Simulation summary

- MnS6F2 (C2/m): HSE06+D3 (remark: not the ground state) largest spin moment on one atom 4.618 μB
- Zr2TiVS8 (P-3m1): r²SCAN+D3(BJ) largest spin moment on one atom 1.262 μB